1. 0.25 ML O(hcp)/Ru(0001)-(2×2), surface Ru atom (bonded to O and 9 Ru, and to In of the adsorbate; 1.2 Å below the adsorbate-free surface's top heavy atom; one of 3 alike) beside intact adsorbed InMe3, θ = 0.99 nm⁻²: r2SCAN+rVV10 (remark: at best metastable, as a reacted form is lower) bonded Ru–O distance 2.01 Å, d_min(Ru–Ru) 2.56 Å, longest Ru-Ru bond distance 2.85 Å, r(Ru_surf–In_ads) 3.03 Å